Calculated properties

[r2SCAN+rVV10] LiCrP2S6 (space group C2/c): electron mass (at 5° from [10−1]) = 2.9 m_e, electron mass (along b) = 6.6 m_e, electron mass (at 24° from the normal to the bc plane) = 9.7 m_e
[r2SCAN+rVV10] Bi4SnS7 (space group Cm): electron mass (along b) = 0.21 m_e, electron mass (at 2° from a) = 0.28 m_e, electron mass (at 2° from the normal to the ab plane) = 1.1 m_e
[r2SCAN meta-GGA] dicalcium diborate (Ca2B2O5) (space group P21/c): electron mass (at 4° from a) = 0.45 m_e, electron mass (along b) = 0.61 m_e, electron mass (at 4° from the normal to the ab plane) = 0.67 m_e
[r2SCAN meta-GGA] AgInMoO5 (space group C2/c): electron mass (at 3° from c) = 0.82 m_e, electron mass (along b) = 1.0 m_e, electron mass (at 3° from the normal to the bc plane) = 1.9 m_e
[r2SCAN meta-GGA] La2O3 (space group R-3c): electron mass (in the ab plane) = 0.88 m_e, electron mass (along c) = 0.44 m_e
[r2SCAN meta-GGA] KPb (space group I41/acd): electron mass (in the ab plane) = 0.33 m_e, electron mass (along c) = 0.40 m_e
[r2SCAN+rVV10] Na4HgSb2 (space group R-3m): electron mass (in the ab plane) = 0.64 m_e, electron mass (along c) = 0.53 m_e
[r2SCAN+rVV10] Rb2HgPaCl6 (space group R3): electron mass (in the ab plane) = 36 m_e, electron mass (along c) = 25 m_e
[r2SCAN+rVV10] Rb4PoS (space group R-3m): electron mass (in the ab plane) = 0.31 m_e, electron mass (along c) = 0.30 m_e
[r2SCAN+rVV10] KNaZrSe3 (space group C2/c): electron mass (at 5° from [10−1]) = 0.65 m_e, electron mass (at 4° from [101]) = 1.8 m_e, electron mass (along b) = 2.1 m_e
[r2SCAN meta-GGA] barium chromate(VI) (BaCrO4) (space group P21/c): electron mass (along b) = 6.6 m_e, electron mass (at 20° from the normal to the ab plane) = 7.2 m_e, electron mass (at 20° from a) = 14 m_e
[r2SCAN meta-GGA] Li2EuHfF8 (space group I-4): electron mass (in the ab plane) = 28 m_e
[r2SCAN+rVV10] Rb2SrI3Br (space group Immm): electron mass (along a) = 0.36 m_e, electron mass (along b) = 0.37 m_e, electron mass (along c) = 0.39 m_e
[r2SCAN+U] Cu2MnPaO6 (space group P1): electron mass (at 8° from b) = 4.7 m_e, electron mass (at 17° from the normal to the ab plane) = 16 m_e, electron mass (at 5° from the normal to the bc plane) = 44 m_e
[r2SCAN meta-GGA] CaIn2F8 (space group C2/m): electron mass (at 15° from the normal to the ab plane) = 0.70 m_e, electron mass (across that direction) = 0.55 m_e
[r2SCAN+rVV10] tripotassium arsenide (K3As) (space group P63/mmc): electron mass (in the ab plane) = 0.19 m_e, electron mass (along c) = 0.14 m_e
[r2SCAN meta-GGA] Ba(NO3)Cl (space group Pnma): electron mass (along b) = 2.1 m_e, electron mass (along a) = 3.6 m_e, electron mass (along c) = 6.6 m_e
[r2SCAN+U] RbMnHP3O10 (space group C2): electron mass (along c) = 0.71 m_e, electron mass (along b) = 0.80 m_e
[r2SCAN+rVV10] Sc(NH3)Br3 (space group P-1): electron mass (at 16° from [11−1]) = 3.6 m_e, electron mass (at 11° from [1−1−1]) = 11 m_e, electron mass (at 22° from a) = 12 m_e
[r2SCAN+rVV10] Cs2Ce2HfSe6 (space group C2/m): electron mass (along b) = 0.72 m_e, electron mass (at 10° from [101]) = 1.1 m_e, electron mass (along [10−1]) = 2.6 m_e
[r2SCAN+rVV10] Ge3TeSe2 (space group Cmc21): electron mass (along a) = 0.32 m_e, electron mass (along b) = 0.38 m_e, electron mass (along c) = 1.5 m_e
[r2SCAN+rVV10] KCu2OsBr8 (space group P-1): electron mass (at 3° from [111]) = 0.99 m_e, electron mass (at 17° from b) = 1.7 m_e
[r2SCAN meta-GGA] CaAgCuF6 (space group P-31c): electron mass (in the ab plane) = 2.4 m_e
[r2SCAN meta-GGA] Rb2Ca2O3 (space group P21/c): electron mass (at 16° from a) = 0.40 m_e, electron mass (along b) = 0.42 m_e, electron mass (at 16° from the normal to the ab plane) = 0.44 m_e
[r2SCAN meta-GGA] shandite Co3InSnS2: electron mass (in the ab plane) = 3.4 m_e, electron mass (along c) = 1.2 m_e
[r2SCAN+rVV10] KTlIn2Cl8 (space group I-4): electron mass (in the ab plane) = 1.6 m_e, electron mass (along c) = 4.9 m_e
[r2SCAN meta-GGA] TmAgSe2 (space group P212121): electron mass (along a) = 0.42 m_e, electron mass (along b) = 1.6 m_e, electron mass (along c) = 2.4 m_e
[r2SCAN meta-GGA] NbO(AsO4) (space group P4/n): electron mass (in the ab plane) = 0.57 m_e, electron mass (along c) = 6.0 m_e
[r2SCAN+rVV10] CsMgP (space group P4/nmm): electron mass (in the ab plane) = 0.37 m_e, electron mass (along c) = 1.4 m_e
[r2SCAN+rVV10] C12H8CuN4O2 (space group P21): electron mass (along a) = 2.5 m_e, electron mass (along b) = 12 m_e
[r2SCAN meta-GGA] La5Re2O12 (space group C2/m): electron mass (along b) = 2.7 m_e, electron mass (along a) = 5.8 m_e
[r2SCAN+rVV10] C7H6N2O3 (space group P21/c): electron mass (along b) = 1.3 m_e, electron mass (at 8° from the normal to the ab plane) = 16 m_e